DFT results

detailed balance with unit sticking on optB88-vdW//rev-vdW-DF2 predicts that SiH3N(CH3)2 on the Si-terminated C49-TiSi2(021) surface (a < c < b) (remark: the same calculation in rev-vdW-DF2 missed its lab check on binding energies; the surface itself rearranges) has a desorption rate constant at 200 °C, log10(k/s⁻¹) of 7.1, a desorption rate constant at 300 °C, log10(k/s⁻¹) of 9.2 and a desorption rate constant at 400 °C, log10(k/s⁻¹) of 10.6.
detailed balance with unit sticking on optB88-vdW//rev-vdW-DF2 gives atomic Br adsorbed on Mo(321) (remark: the same calculation in rev-vdW-DF2 missed its lab check on binding energies) a desorption rate constant at 200 °C, log10(k/s⁻¹) of -30.6, a desorption rate constant at 300 °C, log10(k/s⁻¹) of -22.8 and a desorption rate constant at 400 °C, log10(k/s⁻¹) of -17.3.
detailed balance with unit sticking on r²SCAN+rVV10//rev-vdW-DF2 predicts that adsorbed SiH2I2 on Si-terminated Mo3Si(110) (remark: the same calculation in rev-vdW-DF2 missed its lab check on binding energies; some starts fell apart, so it may be short-lived) has a desorption rate constant at 200 °C, log10(k/s⁻¹) of -3.1, a desorption rate constant at 300 °C, log10(k/s⁻¹) of 0.4 and a desorption rate constant at 400 °C, log10(k/s⁻¹) of 2.9.
detailed balance with unit sticking on optB88-vdW//rev-vdW-DF2 predicts that WO2F2 adsorbed on the Si-terminated (112) surface of tetragonal WSi2 (remark: the same calculation in rev-vdW-DF2 missed its lab check on binding energies) has a desorption rate constant at 200 °C, log10(k/s⁻¹) of -13.6, a desorption rate constant at 300 °C, log10(k/s⁻¹) of -8.1 and a desorption rate constant at 400 °C, log10(k/s⁻¹) of -4.3.
detailed balance with unit sticking on RPBE//rev-vdW-DF2 predicts that CH3 on Al-terminated γ-TiAl(110) (remark: the same calculation in rev-vdW-DF2 missed its lab check on binding energies) has a desorption rate constant at 200 °C, log10(k/s⁻¹) of -0.3, a desorption rate constant at 300 °C, log10(k/s⁻¹) of 2.3 and a desorption rate constant at 400 °C, log10(k/s⁻¹) of 4.2.
detailed balance with unit sticking on optB88-vdW//rev-vdW-DF2 gives CHF3(ads) on Rh(111) (remark: the same calculation in rev-vdW-DF2 missed its lab check on binding energies) a desorption rate constant at 200 °C, log10(k/s⁻¹) of 12.6, a desorption rate constant at 300 °C, log10(k/s⁻¹) of 12.8 and a desorption rate constant at 400 °C, log10(k/s⁻¹) of 13.0.
detailed balance with unit sticking on rev-vdW-DF2 gives Al(acac)(CH3)2 adsorbed on Al-terminated θ-CuAl2(001) (acac: acetylacetonate) (remark: this method missed its lab check on binding energies) a desorption rate constant at 200 °C, log10(k/s⁻¹) of 0.0, a desorption rate constant at 300 °C, log10(k/s⁻¹) of 3.6 and a desorption rate constant at 400 °C, log10(k/s⁻¹) of 6.0.
detailed balance with unit sticking on optB88-vdW//rev-vdW-DF2 gives SiH3I adsorbed on Si-terminated TaSi2(10-12) (remark: the same calculation in rev-vdW-DF2 missed its lab check on binding energies) a desorption rate constant at 200 °C, log10(k/s⁻¹) of 11.3, a desorption rate constant at 300 °C, log10(k/s⁻¹) of 12.0 and a desorption rate constant at 400 °C, log10(k/s⁻¹) of 12.4.
detailed balance with unit sticking on r²SCAN+rVV10//rev-vdW-DF2 predicts that Rh(acac)(CO)2 adsorbed on Al/Rh-terminated RhAl(110) (acac: acetylacetonate) (remark: the same calculation in rev-vdW-DF2 missed its lab check on binding energies) has a desorption rate constant at 200 °C, log10(k/s⁻¹) of -14.0, a desorption rate constant at 300 °C, log10(k/s⁻¹) of -8.0 and a desorption rate constant at 400 °C, log10(k/s⁻¹) of -3.9.
detailed balance with unit sticking on r²SCAN+rVV10//rev-vdW-DF2 gives Al(C2H5)2Cl adsorbed on the Al/Ir termination of IrAl(110) (remark: the same calculation in rev-vdW-DF2 missed its lab check on binding energies) a desorption rate constant at 200 °C, log10(k/s⁻¹) of -5.9, a desorption rate constant at 300 °C, log10(k/s⁻¹) of -1.6 and a desorption rate constant at 400 °C, log10(k/s⁻¹) of 1.4.
detailed balance with unit sticking on r²SCAN+rVV10//rev-vdW-DF2 predicts that Al(CH3)BrCl adsorbed on Al/Sc-terminated Al3Sc(111) (remark: the same calculation in rev-vdW-DF2 missed its lab check on binding energies; some starts fell apart, so it may be short-lived) has a desorption rate constant at 200 °C, log10(k/s⁻¹) of -2.6, a desorption rate constant at 300 °C, log10(k/s⁻¹) of 0.8 and a desorption rate constant at 400 °C, log10(k/s⁻¹) of 3.2.
detailed balance with unit sticking on RPBE//rev-vdW-DF2 predicts that PF3 adsorbed on Pt(111) (remark: the same calculation in rev-vdW-DF2 missed its lab check on binding energies) has a desorption rate constant at 200 °C, log10(k/s⁻¹) of 6.2, a desorption rate constant at 300 °C, log10(k/s⁻¹) of 8.0 and a desorption rate constant at 400 °C, log10(k/s⁻¹) of 9.2.